Calculated properties

r2SCAN+rVV10 predicts that K2Te(110) in Fm-3m (terminated by K2Te over K2Te, from the bulk band edges) has an E_vac − E_CBM of 1.91 eV.

HSE06 predicts that CsCN7(110) in P212121 (terminated by N over N (out of CsN), 2 N (out of CN4), 2 N (out of 3 N), C, CsN, N (out of 3 N), CN2 (out of CN4), Cs (out of CsN), N and N, from the bulk band edges) has an E_vac − E_CBM of 1.95 eV.

HSE06 predicts that the (210) surface of InAl3Sb4 in P-43m (ending in Sb over InAl, from the bulk band edges) has an E_vac − E_CBM of 3.19 eV.

HSE06 gives BeZnGe2As4(110) in I-4 (terminated by As over ZnGe, from the bulk band edges) an E_vac − E_CBM of 3.94 eV.

r2SCAN+rVV10 predicts that Ge2TeSe(100) in Pmc21 (terminated by GeSe over GeTe, from the bulk band edges) has an E_vac − E_CBM of 4.44 eV.

HSE06 gives the (100) surface of Ba2TmInSe5 in Cmc21 (ending in half a plane of Ba2TmInSe5 over Ba2TmInSe5, from the bulk band edges) (remark: 4f levels left out) an E_vac − E_CBM of 3.19 eV.

r2SCAN+rVV10 predicts that pyrite-type MgTe2(210) (terminated by half a layer of Te over half a layer of Mg, half a layer of Te and Te, from the bulk band edges) has an E_vac − E_CBM of 4.01 eV.

r2SCAN+U gives Bi2InCrO6(001) in P21/c (terminated by BiO over O, from the bulk band edges) an E_vac − E_CBM of 2.52 eV.